{"formula": "Ti_4 on single-layer MoS2", "case": "lowest heaped or upright form", "xc": "r²SCAN+rVV10", "shortest Ti-Ti distance within the cluster [Å]": 2.64, "shortest distance to a surface S atom [Å]": 2.28, "net Bader charge on the cluster [e]": 2.85, "net Hirshfeld spin moment on the cluster [μB]": 3.6, "adhesion energy against the free cluster frozen in this shape (positive if bound) [eV]": 7.21}
{"formula": "cluster of 5 Ti atoms on the clean (100) surface of distorted cubic TaN", "case": "lowest flat-lying form", "xc": "PBEsol", "remark": "a soft, vacancy-free slab, unlike the real crystal", "shortest Ti-Ti distance within the cluster [Å]": 2.65, "shortest distance to a surface N atom [Å]": 1.91, "net Bader charge on the cluster [e]": 2.74, "net Hirshfeld spin moment on the cluster [μB]": 0.9, "adhesion energy against the free cluster frozen in this shape (positive if bound) [eV]": 16.64}